First-principles data

crystal, space group, case, functional, remark, result
HfO2, "Pca21, orthorhombic", "W(Hf) center, net spin 3 μB at charge -1 and 2 μB at charge -2", HISS, one charge is never the lowest (negative U); such values missed their lab check, "relaxation energy (charge -1, from the geometry of charge -2) 1.49 eV; Huang Rhys factor (charge -1, from the geometry of charge -2) 55; effective phonon energy (charge -1, along the -1/-2 configuration coordinate) 23 meV; effective phonon energy (charge -2, along the -1/-2 configuration coordinate) 25 meV; emission width at 0 K (hole capture at charge -2) 0.52 eV"
HfZrO4, Pc, "Rh on Hf's site, net spin 1 μB at charge -4 and 0 μB at charge -5, in a metastable form at charge -4", r²SCAN, it has rearranged away from the named sites; one charge is never the lowest (negative U); such values missed their lab check, "relaxation energy (charge -4, from the geometry of charge -5) 1.08 eV; Huang Rhys factor (charge -4, from the geometry of charge -5) 36; effective phonon energy (charge -4, along the -4/-5 configuration coordinate) 25 meV; relaxation energy (charge -5, from the geometry of charge -4) 1.18 eV; Huang Rhys factor (charge -5, from the geometry of charge -4) 36; effective phonon energy (charge -5, along the -4/-5 configuration coordinate) 27 meV"
beta-Si3N4, P63/m, "Hf on Si's site next to a vacancy of N, on the N site with 3 Si neighbours at a mean 1.73 Å, net spin 0 μB at charge +3 and 1 μB at charge +2, in a metastable form at charge +2", r²SCAN, one charge is never the lowest (negative U); one charge would lose its carrier to a band; from an extrapolated curve; such values missed their lab check, "relaxation energy (charge +3, from the geometry of charge +2) 1.30 eV"
wurtzite GaN, -, "(Vac(Ga)–F(i)) defect complex, net spin 2 μB at charge 0 and 1 μB at charge -1", HSE06, the same atoms are lower as another defect; the spin is unsure; such values missed their lab check, "relaxation energy (charge 0, from the geometry of charge -1) 0.52 eV; Huang Rhys factor (charge 0, from the geometry of charge -1) 13; effective phonon energy (charge 0, along the 0/-1 configuration coordinate) 32 meV; relaxation energy (charge -1, from the geometry of charge 0) 0.59 eV; Huang Rhys factor (charge -1, from the geometry of charge 0) 14; effective phonon energy (charge -1, along the 0/-1 configuration coordinate) 35 meV"
rutile GeO2, "P42/mnm, tetragonal", "Tc(Ge) center, net spin 3 μB at charge 0 and 2 μB at charge -1", DD-r2SCAN, such values missed their lab check, "relaxation energy (charge 0, from the geometry of charge -1) 0.73 eV; Huang Rhys factor (charge 0, from the geometry of charge -1) 9.4; effective phonon energy (charge 0, along the 0/-1 configuration coordinate) 70 meV; relaxation energy (charge -1, from the geometry of charge 0) 0.72 eV; Huang Rhys factor (charge -1, from the geometry of charge 0) 9.3; effective phonon energy (charge -1, along the 0/-1 configuration coordinate) 69 meV"
zinc blende SiC, -, "Si(C) center, net spin 1 μB at charge +1 and 0 μB at charge 0", DD-r2SCAN, such values missed their lab check, "relaxation energy (charge +1, from the geometry of charge 0) 0.30 eV; Huang Rhys factor (charge +1, from the geometry of charge 0) 4.2; effective phonon energy (charge +1, along the +1/0 configuration coordinate) 64 meV; relaxation energy (charge 0, from the geometry of charge +1) 0.38 eV; Huang Rhys factor (charge 0, from the geometry of charge +1) 4.8; effective phonon energy (charge 0, along the +1/0 configuration coordinate) 73 meV"
alpha-Al2O3, -, "(Vac(O)–Vac(O)) defect complex, net spin 1 μB at charge +3 and 0 μB at charge +2", r²SCAN, one charge is never the lowest (negative U); a lower electronic state was found; the pair isn't bound at some charges; such values missed their lab check, "relaxation energy (charge +3, from the geometry of charge +2) 1.32 eV; Huang Rhys factor (charge +3, from the geometry of charge +2) 23; effective phonon energy (charge +3, along the +3/+2 configuration coordinate) 49 meV; relaxation energy (charge +2, from the geometry of charge +3) 1.32 eV; Huang Rhys factor (charge +2, from the geometry of charge +3) 21; effective phonon energy (charge +2, along the +3/+2 configuration coordinate) 52 meV"